LDA predicts that BaIn2Ga2 in I4/mmm, no. 139 has a near-Fermi-level density of states (DOS, window half-width ≈ 0.2 eV) of 0.227 states/eV per atom.
HSE gives Sr4SbAs in P4/mmm, no. 123 a near-Fermi-level density of states (DOS, window half-width ≈ 0.2 eV) of 0.407 states/eV per atom, a G_VRH of 17.77 GPa, a Young's modulus (Voigt–Reuss–Hill average) of 44.95 GPa, an elastic stiffness c11 of 54.08 GPa, an elastic stiffness c12 of 28.82 GPa and an elastic stiffness c13 of 12.65 GPa.
r²SCAN+rVV10 predicts that FePt2Ni in P4/mmm, no. 123 (uniaxially strained by -2.25% along [001]) has a near-Fermi-level density of states (DOS, window half-width ≈ 0.2 eV) of 0.597 states/eV per atom, an average v_F of 4.247 10⁵ m/s, a DOS spin polarization near E_F of -56.83 % and a maximum local spin moment of 3.437 μB.
GGA-PBEsol gives MgScIrPt in F-43m, no. 216 (remark: doubtful) a near-Fermi-level density of states (DOS, window half-width ≈ 0.2 eV) of 0.326 states/eV per atom.